First-principles data

compound; space group; system; method; remark; mean outward shift of the defect site's first shell of neighbours [Å]; largest shift of a host atom [Å]
C2 N3 Nb4 V1; #156; neutral v_Nb (site 4 of 4), 40 atoms/cell; r2SCAN meta-GGA; -; 0.111; 0.143
Cu1 Pt8; #139; neutral V_Pt (next to 2 Cu and 10 Pt), 27 atoms/cell; r2SCAN meta-GGA; -; -0.060; 0.083
Cr1 O12 Te1 W2; #1; neutral V_O (site 10 of 12), 32 atoms/cell; HSE06 hybrid DFT; -; -0.023; 0.392
Ge3 Mo5 Si3 Ti5; #8; neutral Ti_Mo (4-fold site), 32 atoms/cell; r2SCAN meta-GGA; -; -0.001; 0.039
Ga6 Hf1 V6; #71; neutral v_Ga (7-fold site), 26 atoms/cell; r2SCAN meta-GGA; -; -0.050; 0.158
AgHg2I5; P1; neutral Ag vacancy, 32-atom cell; DFT (PBEsol); -; 0.060; 1.574
Hf3 N8 Ta1 Zr3; #166; neutral Ta_Hf, 30 atoms/cell; r2SCAN meta-GGA; -; -0.025; 0.041
Re1 Se4 Zr1; #2; neutral Zr_Re, 36 atoms/cell; r2SCAN+D3(BJ); -; 0.143; 0.360
Al1 Mn3 Sc2; #166; neutral Mn_Al, 24 atoms/cell; r2SCAN meta-GGA; doubtful; -0.021; 0.097
InGa3P3Sb; Pmm2; neutral In vacancy, 32-atom cell; r2SCAN meta-GGA; -; -0.303; 0.541
N5 Ti2 V1 Zr2; #107; neutral v_N (next to 2 Ti and 4 Zr), 50 atoms/cell; r2SCAN meta-GGA; -; 0.038; 0.251
Zr4GaSnN2; P-6m2; neutral Zr-on-Ga antisite, 32-atom cell; r2SCAN meta-GGA; -; 0.035; 0.153